Simulation summary

r2SCAN predicts that hexagonal Sc₁₀Al₃Sb₃ in P6̄2m has a shear modulus of elasticity of 55.9 GPa, a Young's modulus of 135 GPa, a Poisson coefficient of 0.21, a density of 4.16 g cm⁻³, a bulk modulus of 75.7 GPa and an elastic anisotropy (universal index) of 0.05.
r2SCAN predicts that monoclinic Ni₄ZnIn in C2/m has a shear modulus of elasticity of 52.0 GPa, a Young's modulus of 142 GPa, a Poisson coefficient of 0.36, a density of 9.32 g cm⁻³, a bulk modulus of 169 GPa and an elastic anisotropy (universal index) of 2.6.
r2SCAN+rVV10 predicts that cubic ZnAl₂Te₄ in Fd3̄m has a shear modulus of elasticity of 27.8 GPa, a Young's modulus of 71.9 GPa, a Poisson coefficient of 0.29, a density of 5.50 g cm⁻³, a bulk modulus of 57.5 GPa and an elastic anisotropy (universal index) of 1.3. As measured, ZnAl2Te4 (phase not stated) has a density of 4.955 g/cm³ (x-ray density).
r2SCAN gives rhombohedral Cu₂(SO₄)₃ in R3̄ a shear modulus of elasticity of 37.2 GPa, a Young's modulus of 91.9 GPa, a Poisson coefficient of 0.23, a density of 3.34 g cm⁻³, a bulk modulus of 57.4 GPa and an elastic anisotropy (universal index) of 0.26.
r2SCAN gives Cd2Re2O7 in Fd-3m a shear modulus of elasticity of 89.7 GPa, a Young's modulus of 230 GPa, a Poisson coefficient of 0.28, a density of 8.79 g cm⁻³, a bulk modulus of 178 GPa and an elastic anisotropy (universal index) of 0.07. In the lab, it shows a density of 8.82 g/cm³ (pyrochlore, single crystal, pycnometry).
r2SCAN gives triclinic AgCuF₃ in P1̄ a shear modulus of elasticity of 19.5 GPa, a Young's modulus of 53.7 GPa, a Poisson coefficient of 0.38, a density of 6.11 g cm⁻³, a bulk modulus of 72.9 GPa and an elastic anisotropy (universal index) of 0.36.
r2SCAN gives hexagonal Zr₆CoPd₂ in P6̄2m a shear modulus of elasticity of 29.8 GPa, a Young's modulus of 82.7 GPa, a Poisson coefficient of 0.39, a density of 7.72 g cm⁻³, a bulk modulus of 121 GPa and an elastic anisotropy (universal index) of 0.27.
r2SCAN predicts that tetragonal NbPt₁₂Zn₃ in P4/mmm has a shear modulus of elasticity of 87.1 GPa, a Young's modulus of 233 GPa, a Poisson coefficient of 0.34, a density of 18.2 g cm⁻³, a bulk modulus of 242 GPa and an elastic anisotropy (universal index) of 0.40.
r2SCAN predicts that Cu2HgGeSeS3 in Cm has a shear modulus of elasticity of 27.7 GPa, a Young's modulus of 73.7 GPa, a Poisson coefficient of 0.33, a density of 5.78 g cm⁻³, a bulk modulus of 72.7 GPa and an elastic anisotropy (universal index) of 0.89.
r2SCAN gives monoclinic La₂RuAg in P2/m a shear modulus of elasticity of 17.0 GPa, a Young's modulus of 46.4 GPa, a Poisson coefficient of 0.37, a density of 7.97 g cm⁻³, a bulk modulus of 56.9 GPa and an elastic anisotropy (universal index) of 1.7.
r2SCAN predicts that orthorhombic Pt₂TiAl in Pmmn has a shear modulus of elasticity of 40.4 GPa, a Young's modulus of 114 GPa, a Poisson coefficient of 0.41, a density of 12.9 g cm⁻³, a bulk modulus of 209 GPa and an elastic anisotropy (universal index) of 12.
r2SCAN+U gives orthorhombic NiPd₃O₆ in Cmmm a shear modulus of elasticity of 64.7 GPa, a Young's modulus of 176 GPa, a Poisson coefficient of 0.36, a density of 7.21 g cm⁻³, a bulk modulus of 203 GPa and an elastic anisotropy (universal index) of 1.6.
r2SCAN+U predicts that orthorhombic Ca₂MnO₃ in Immm has a shear modulus of elasticity of 74.2 GPa, a Young's modulus of 187 GPa, a Poisson coefficient of 0.26, a density of 3.96 g cm⁻³, a bulk modulus of 128 GPa and an elastic anisotropy (universal index) of 0.09.
r2SCAN predicts that Mg3Ga5 in Cmcm has a shear modulus of elasticity of 24.4 GPa, a Young's modulus of 63.9 GPa, a Poisson coefficient of 0.31, a density of 4.60 g cm⁻³, a bulk modulus of 54.2 GPa and an elastic anisotropy (universal index) of 0.38.
r2SCAN predicts that orthorhombic Cr₂Ru₅Ir in Amm2 has a shear modulus of elasticity of 159 GPa, a Young's modulus of 395 GPa, a Poisson coefficient of 0.24, a density of 12.3 g cm⁻³, a bulk modulus of 258 GPa and an elastic anisotropy (universal index) of 0.06.
r2SCAN predicts that LaAl3Si2 in P6/mmm has a shear modulus of elasticity of 44.5 GPa, a Young's modulus of 114 GPa, a Poisson coefficient of 0.28, a density of 4.06 g cm⁻³, a bulk modulus of 85.5 GPa and an elastic anisotropy (universal index) of 0.08.
r2SCAN predicts that CaUO2(SeO3)2 in P-1 has a shear modulus of elasticity of 22.1 GPa, a Young's modulus of 55.7 GPa, a Poisson coefficient of 0.26, a density of 5.08 g cm⁻³, a bulk modulus of 34.9 GPa and an elastic anisotropy (universal index) of 2.5.
r2SCAN gives alpha-Sr2V2O7 in P-1 a shear modulus of elasticity of 25.5 GPa, a Young's modulus of 66.7 GPa, a Poisson coefficient of 0.31, a density of 4.04 g cm⁻³, a bulk modulus of 55.9 GPa and an elastic anisotropy (universal index) of 1.4.
r2SCAN gives La2Au4ZnBi in P-3m1 a shear modulus of elasticity of 19.2 GPa, a Young's modulus of 53.2 GPa, a Poisson coefficient of 0.39, a density of 11.6 g cm⁻³, a bulk modulus of 79.7 GPa and an elastic anisotropy (universal index) of 1.0.
r2SCAN predicts that Y2Ni3CuGa4 in P-4m2 has a shear modulus of elasticity of 30.8 GPa, a Young's modulus of 85.0 GPa, a Poisson coefficient of 0.38, a density of 7.14 g cm⁻³, a bulk modulus of 117 GPa and an elastic anisotropy (universal index) of 1.4.
r2SCAN+rVV10 gives triclinic Bi₂S₆O₂₁ in P1̄ a shear modulus of elasticity of 20.3 GPa, a Young's modulus of 51.6 GPa, a Poisson coefficient of 0.27, a density of 4.16 g cm⁻³, a bulk modulus of 34.5 GPa and an elastic anisotropy (universal index) of 1.1.
r2SCAN predicts that orthorhombic ScRuCuZn in Pmmm has a shear modulus of elasticity of 59.0 GPa, a Young's modulus of 156 GPa, a Poisson coefficient of 0.32, a density of 7.90 g cm⁻³, a bulk modulus of 143 GPa and an elastic anisotropy (universal index) of 1.4.
r2SCAN gives hexagonal RuZn₂Si in P6₃/mmc a shear modulus of elasticity of 58.8 GPa, a Young's modulus of 156 GPa, a Poisson coefficient of 0.32, a density of 7.39 g cm⁻³, a bulk modulus of 144 GPa and an elastic anisotropy (universal index) of 0.54.
r2SCAN gives tetragonal Ti₄WMn₅ in P4/mmm a shear modulus of elasticity of 86.3 GPa, a Young's modulus of 218 GPa, a Poisson coefficient of 0.26, a density of 8.06 g cm⁻³, a bulk modulus of 154 GPa and an elastic anisotropy (universal index) of 0.36.
r2SCAN gives tetragonal Hf₆MoPt in I4/mmm a shear modulus of elasticity of 56.8 GPa, a Young's modulus of 149 GPa, a Poisson coefficient of 0.31, a density of 14.1 g cm⁻³, a bulk modulus of 128 GPa and an elastic anisotropy (universal index) of 0.36.
r2SCAN+U gives mullite-type Bi₂Fe₂Al₂O₉ a shear modulus of elasticity of 60.5 GPa, a Young's modulus of 151 GPa, a Poisson coefficient of 0.25, a density of 6.20 g cm⁻³, a bulk modulus of 100 GPa and an elastic anisotropy (universal index) of 0.35.
r2SCAN+rVV10 predicts that monoclinic Cs₄GeSiS₆ in Cm has a shear modulus of elasticity of 8.0 GPa, a Young's modulus of 21.0 GPa, a Poisson coefficient of 0.31, a density of 3.47 g cm⁻³, a bulk modulus of 18.3 GPa and an elastic anisotropy (universal index) of 2.8.
r2SCAN gives orthorhombic PrBO₃ in Pnma a shear modulus of elasticity of 56.8 GPa, a Young's modulus of 147 GPa, a Poisson coefficient of 0.30, a density of 5.51 g cm⁻³, a bulk modulus of 116 GPa and an elastic anisotropy (universal index) of 0.71.
r2SCAN+U gives tetragonal MgFeCrO₄ in P4₁22 a shear modulus of elasticity of 86.4 GPa, a Young's modulus of 225 GPa, a Poisson coefficient of 0.30, a density of 4.51 g cm⁻³, a bulk modulus of 192 GPa and an elastic anisotropy (universal index) of 0.19.
r2SCAN gives tetragonal PdGaAl₄ in I4₁/amd a shear modulus of elasticity of 52.3 GPa, a Young's modulus of 134 GPa, a Poisson coefficient of 0.28, a density of 4.48 g cm⁻³, a bulk modulus of 99.8 GPa and an elastic anisotropy (universal index) of 0.57.
r2SCAN+U predicts that triclinic SrCaCo(PO₄)₂ in P1̄ has a shear modulus of elasticity of 39.1 GPa, a Young's modulus of 102 GPa, a Poisson coefficient of 0.30, a density of 3.81 g cm⁻³, a bulk modulus of 82.0 GPa and an elastic anisotropy (universal index) of 0.40.
r2SCAN gives Sr2Pd4SnAs3 in P-4m2 a shear modulus of elasticity of 25.8 GPa, a Young's modulus of 70.8 GPa, a Poisson coefficient of 0.37, a density of 7.58 g cm⁻³, a bulk modulus of 89.6 GPa and an elastic anisotropy (universal index) of 0.45.